Calculated properties

crystal	symmetry	method	density ρ [g/cm^3]	energy above the lowest-energy combination of other phases [meV/atom]	cohesive energy E_c [eV atom⁻¹]	N(E_F) [per eV per atom]
InSn2Sb	Pmmn	r2SCAN+rVV10	5.61	45	3.12	0.01